Calculated properties

- bare α-Al2O3(0001), Cl atom (bonded to Al of the surface) of intact adsorbed SiH3Cl, coverage 0.73 per nm²: r²SCAN+rVV10 (remark: partly dissociated, with a bond stretched by over 18%; at best metastable, as a reacted form is lower; a bond of the surface opens) bond length between adsorbate Cl and surface Al 2.20 Å, vertical position with respect to the top non-H surface atom prior to adsorption 2.5 Å